Calculated properties

At the PBE level, Pb2HfSnO6 [Pmm2] (remark: doubtful: it includes the strain energy of another functional's geometry) shows a ΔEf of -1.9 eV atom⁻¹.